First-principles data

We ran r2SCAN on interstitial O at the Σ5 (310)[001] symmetric tilt grain boundary in bcc Mo (52-site bicrystal (narrowest width 5.2 Å, GBs 13 Å apart) with one O per 0.31 nm² of GB, stretched normal to the GB plane at 0 K with the lateral cell vectors frozen, strain defined with respect to the clean GB cell's length) and found that its distance between the Mo-O neighbours that the load stretches most (at 0% strain) is 2.25 Å and its radius of the largest void, to the nearest nucleus (at 0% strain) is 2.0 Å.